Calculated properties

- interstitial H near the interface of amorphous ZrO2 on amorphous Al2O3, 2.7 Å into the amorphous Al2O3 from interface 1, bonded to 1 O at charge +1, bonded to 1 Al at charge -1: HSE06 (remark: one site in one model; one charge is only metastable; this method missed its lab check; includes rebonding) vertical charge transition level above the VBM of amorphous ZrO₂ (charge 0 → +1) 0.11 eV, reorganisation energy released in charge state +1 after vertical charge transition from 0 5.77 eV, configuration coordinate displacement ΔQ for the +1/0 transition 5.7 amu^½ Å